DFT results

formula & space group & system & method & remark & result & observed \\
\hline
KYIn$_{2}$Cl$_{6}$ & R3, No. 146 & point defect Sr$_{\mathrm{Y}}$, 1 out of 4 & DFT-PBEsol & - & total magnetic moment per cell 1 Bohr magnetons; highest spin moment of any atom 0.317 Bohr magnetons & - \\
InBi3Te4 & I4/mmm & (100) surface, 9.6 Å film & r²SCAN+D4 & - & E$_{vac}$ − E$_{F}$ 4.19 eV & - \\
YSc$_{3}$C$_{2}$S$_{2}$ & P3m1, No. 156 & neutral point defect C$_{\mathrm{S}}$ (next to 6 Sc), 32 atoms per supercell & DFT-PBEsol & - & near-Fermi-level density of states (DOS, window half-width ≈ 0.4 eV) 0.332 states/eV per atom & - \\
SrMg$_{2}$I$_{6}$ & C2/m, No. 12 & - & r²SCAN+D3(BJ) & - & ΔE$_{f}$ -1.69 eV/atom & - \\
MgHgTe$_{2}$ & I$\bar{4}$2d, No. 122 & point defect Cl$_{\mathrm{Te}}$, 1 out of 20 & AM05 & doubtful: it includes the strain energy of another functional's geometry & ΔE$_{sub}$ -0.49 eV & - \\
MnPtGe & P$\bar{6}$m2, No. 187 & - & DFT-PBEsol & - & lowest zone-centre optic mode frequency (negative when imaginary) 69.37 cm-1 & - \\
Ga$_{5}$Al$_{3}$N$_{8}$ & Pm, No. 6 & point defect In$_{\mathrm{Ga}}$ (site 2 of 5), 20% In doping & DFT-HSE06 & - & lattice constant a 5.167 Å; b lattice parameter 3.190 Å; lattice parameter c 11.11 Å; mean distance between the dopant and its 4 nearest neighbours 2.106 Å; relative change in mean atomic volume 4.098 % & - \\
AgMnSe$_{2}$ & P$\bar{3}$m1, No. 164 & (11$\bar{2}$0) face, 3.8 Å thin film & DFT-HSE06 & - & net magnetic moment μ 1.00 Bohr magnetons per atom & - \\
MgPd$_{2}$ & Pnma, No. 62 & (001) face, 8.1 Å thin film & DFT-r2SCAN & - & ⟨d$_{NN}$⟩ 2.635 Å; vertical distance between the film's topmost and bottommost nuclei 6.576 Å; shortest interatomic contact 2.554 Å & - \\
Yb$_{3}$Pd$_{4}$ & R$\bar{3}$, No. 148 & neutral point defect Yb$_{\mathrm{Pd}}$ (site 1 of 3), 28 atoms per supercell & DFT-PBEsol & - & average nearest-neighbor outward relaxation at the defect site 0.173 Å; largest host-atom relaxation distance 0.238 Å & - \\
ZnMoN$_{2}$ & P6$_{3}$/mmc, No. 194 & (11$\bar{2}$0) face, 4.3 Å thin film & DFT-r2SCAN & - & surface energy 2.58 J m⁻² & - \\
RuRhPtAl$_{3}$ & Amm2, No. 38 & neutral point defect V$_{\mathrm{Al}}$ (next to 6 Al, 2 Pt, 2 Rh and 4 Ru), relative to the pure elements, supercell of 24 atoms & DFT-HSE06 & doubtful: it includes the strain energy of another functional's geometry & energy of formation 3.52 eV & - \\
Sc2Cu2Zn & P4/mbm & (100) surface, 10.5 Å film & DFT-r2SCAN & - & surface energy 1.52 J m⁻² & - \\
B4P3Sb & Amm2 & neutral P vacancy (site 1 of 2), 64-atom cell & DFT-r2SCAN & doubtful: the moment doesn't fit the electron count, so bands are partly filled on this k-mesh & total magnetic moment per cell 0.500 Bohr magnetons; highest spin moment of any atom 0.099 Bohr magnetons & - \\
Y$_{2}$PdGe & Amm2, No. 38 & - & r²SCAN+SOC & - & near-Fermi-level density of states (DOS, window half-width ≈ 0.2 eV) 0.433 states/eV per atom; average Fermi velocity 3.773 10⁵ m/s & - \\
Mg$_{2}$Y$_{4}$MnCrB$_{2}$ & I4/mmm, No. 139 & - & MACE-MPA-0 (machine-learned potential) & doubtful: the cell and its end members may not have kept one structure & formation energy referenced to the P4/mmm phases of MgY$_{2}$CrB and MgY$_{2}$MnB 2.329 meV atom⁻¹ & - \\
MgTi$_{4}$InC$_{2}$ & P$\bar{6}$m2, No. 187 & neutral point defect In$_{\mathrm{Mg}}$, relative to the pure elements, supercell of 32 atoms & DFT-r2SCAN & - & energy of formation -1.19 eV & - \\
RbNaLiAsCl6 & R3 & - & DFT-r2SCAN & doubtful & m$_{e}$* 1.49 m_0 & - \\
Zr2Pt2GaAl & P-6m2 & neutral Ga-on-Zr antisite, 36-atom cell & optB88-vdW & doubtful: the cells may differ in a second way, such as a distortion that only some of them made, so their differences needn't come from the stated change & near-Fermi-level density of states (DOS, window half-width ≈ 0.4 eV) 0.621 states/eV per atom & - \\
W$_{3}$B$_{2}$ & P4/mbm, No. 127 & (101) face, 5.6 Å thin film & DFT-HSE06 & - & theoretical band gap 0.00 eV & - \\
Hf$_{3}$ZrAl$_{2}$ & P$\bar{3}$m1, No. 164 & - & DFT-HSE06 & - & theoretical band gap 0.00 eV & - \\
MoCr$_{4}$Pt & F$\bar{4}$3m, No. 216 & neutral point defect H$_{\mathrm{i}}$, 24 atoms per supercell & DFT-HSE06 & - & near-Fermi-level density of states (DOS, window half-width ≈ 0.4 eV) 0.671 states/eV per atom & - \\
wurtzite zinc(II) selenide & P6$_{3}$mc, No. 186 & point defect Ta$_{\mathrm{Zn}}$, 12.5% Ta doping & r²SCAN+rVV10 & - & theoretical widest band gap in the vicinity of the Fermi level 1.172 eV; theoretical E$_{LUMO}$ − E$_{HOMO}$ 0.000 eV & undoped ZnSe (wurtzite, P63mc): band gap 2.8 eV (0 K, direct) \\
RhCu$_{2}$ & P$\bar{3}$m1, No. 164 & point defect Ag$_{\mathrm{Rh}}$, 1 out of 9 & DFT (LDA) & - & near-Fermi-level density of states (DOS, window half-width ≈ 0.4 eV) 0.715 states/eV per atom & - \\
geikielite (magnesium metatitanate) & R$\bar{3}$, No. 148 & point defect Y$_{\mathrm{Mg}}$, 1 out of 8 & r²SCAN+rVV10 & - & total magnetic moment per cell 1 Bohr magnetons; highest spin moment of any atom 0.396 Bohr magnetons & - \\
MgCu$_{2}$Se$_{2}$ & R$\bar{3}$m, No. 166 & (11$\bar{2}$0) face, 3.9 Å thin film & DFT-HSE06 & - & VBM depth below vacuum 5.59 eV & - \\
ZrRuRhGa & F$\bar{4}$3m, No. 216 & (110) face, 11.0 Å thin film & r²SCAN+SOC & doubtful: it includes the strain energy of another functional's geometry & surface energy 2.14 J m⁻² & - \\
IrRh & Pmmn, No. 59 & (110) face, 11.0 Å thin film & MS0 & - & theoretical band gap 0.00 eV & - \\
GeSi$_{2}$ & Pmna, No. 53 & (001) face, H-capped slab of thickness 5.5 Å & sX-LDA & - & EA 3.27 eV & - \\
H$_{4}$NCl phase III & - & - & DFT-HSE06 & - & v$_{L}$ (polycrystal) 5.137 km/s; aggregate shear-wave velocity V$_{S}$ 2.862 km/s; Debye temperature from elastic constants 447.2 K & H4NCl (solid, Pm-3m): Debye temperature 266 K \\
MnHfF$_{6}$ & Fm$\bar{3}$m, No. 225 & neutral point defect Hf$_{\mathrm{i}}$, relative to the pure elements, supercell of 32 atoms & DFT-r2SCAN & - & energy of formation 7.14 eV & - \\
InSbSe$_{3}$ & - & point defect Ti$_{\mathrm{In}}$ in a sheet, 1 out of 4 & DFT-PBEsol & doubtful & total magnetic moment per cell 0.111 Bohr magnetons; highest spin moment of any atom 0.070 Bohr magnetons & - \\